Simulation summary

| Compound | Space group | Functional | Remark | Magnetization M [μB per atom] |
|---|---|---|---|---|
| A-site-ordered spinel CuInCr4S8 | - | r²SCAN | - | 0.00 |
| orthorhombic Rb3SmSb2 | Pccm | r2SCAN+rVV10 | 4f moments left out | 0.00 |
| tetragonal Mn2PdAu | I4/mmm | r²SCAN | - | 0.00 |
| tetragonal LaBeAs2 | P4/nmm | r²SCAN | - | 0.00 |
| CaY2Po4 | C2/m | r2SCAN+rVV10 | - | 0.00 |
| NaSnAs | P63mc | r²SCAN | - | 0.00 |
| tetragonal Ba4MnFeWSbO12 | P4_2mc | r²SCAN | - | 0.00 |
| orthorhombic Cr4AlB4 | Immm | r²SCAN | - | 0.00 |